Computed values

Formula; System; Theory; Remark; Height of H above the clean surface's top atoms [Å]; Displacement of H from the lattice site [Å]; Distance from H to the nearest Cu [Å]; Bader charge of H [e]; Largest displacement of a host atom [Å]
hydrogen replacing one host atom in the outermost plane of the copper (111) surface; H sits at the side of the vacancy, whose formation is included; rev-vdW-DF2; metastable, as the impurity lies lower away from the site; -1.09; 1.09; 1.73; -0.19; 0.05